compound	symmetry	case	method	remark	result
BaNi$_{2}$AsSb	I4mm, no. 107	+4.5% uniaxial strain parallel to [001]	MACE-MPA-0 (machine-learned potential)	-	average volume per atom 22.3 Å3/atom
MgCd$_{2}$S$_{2}$Se	P3m1, no. 156	-2.4% equibiaxial strain in (11$\bar{2}$0), other strain components zero	DFT (PBEsol)	-	softest optical mode frequency at q = 0 (negative if unstable) 27.70 cm^-1
TiSiC$_{2}$	P6$_{3}$mc, no. 186	-	PET-OMAD-S (machine-learned potential)	-	average volume per atom 11.6 Å3/atom
ZrTiSi$_{4}$	F222, no. 22	shear strain of +1.5% between the [100] and [010] directions	DFT (PBEsol)	-	mean NN distance 2.585 Å; distance from silicon to the closest atom in its first coordination shell 2.569 Å; maximum first-shell bond length around silicon 3.301 Å
Sr2SnS4	Ama2	+2% uniaxial strain along [100]	DFT (PBEsol)	-	conduction-band effective mass 0.40 m_e
RhCo	R$\bar{3}$m, no. 166	-0.8% uniaxial strain parallel to [0001]	DFT (PBEsol)	doubtful	magnetization M 1.02 μB per atom
Sn$_{3}$GeSi$_{2}$N$_{8}$	Pm, no. 6	-	DFT-LDA	-	calculated band-gap energy 1.21 eV
BaSrHgAs$_{2}$	P3m1, no. 156	-	PET-MAD-S 1.6 (machine-learned potential)	-	average volume per atom 30.8 Å3/atom
Rb$_{3}$TaNb$_{2}$O$_{9}$	Cm, no. 8	-	WC	doubtful: it includes the strain energy of another functional's geometry	E$_{form}$ -2.58 eV atom⁻¹
AlMoN$_{2}$	P$\bar{3}$m1, no. 164	-	DFT (PBEsol)	-	softest optical mode frequency at q = 0 (negative if unstable) 238.0 cm^-1
HfTa4W2C7	R3m	+1.5% biaxial strain in the (0001) plane, other dimensions held	DFT (PBEsol)	-	electronic density of states near the Fermi level (within about 0.4 eV) 0.347 states/eV per atom; strain energy E$_{s}$ 11.44 meV atom⁻¹; direction-averaged in-plane stress σ$_{ip}$ (positive for tension) 11.10 GPa
YFeNi$_{4}$Se$_{8}$	F$\bar{4}$3m, no. 216	-	PBE+rVV10L	-	magnetization M 0.04 μB per atom
GeSb	F$\bar{4}$3m, no. 216	-	DFT (PBE)	-	total DOS at the Fermi energy 1.150 states/eV per atom; average v$_{F}$ 4.363 10⁵ m/s
Zr$_{2}$TaC$_{3}$	I4/mmm, no. 139	-	DFT-LDA	-	electronic density of states near the Fermi level (within about 0.2 eV) 0.247 states/eV per atom
Bi4O4TeSe	Cmmm	+2% uniaxial strain along [010], other dimensions held	DFT (PBEsol)	-	strain energy E$_{s}$ 2.281 meV atom⁻¹; uniaxial stress (+ tensile, − compressive) 2.138 GPa
IrRu$_{3}$O$_{8}$	Cmmm, no. 65	-	SCAN	-	calculated band-gap energy 0.00 eV